Within r2SCAN+U, TiVO4 in C2221 is found to have a mass density of 4.01 g/cc and a decomposition energy (negative if stable) of 30 meV atom⁻¹.
Be<sub>2</sub>MnO<sub>3</sub> in Pna2<sub>1</sub> was studied in r2SCAN+U, where its mass density equals 3.90 g/cc and its decomposition energy (negative if stable) equals 77 meV atom⁻¹.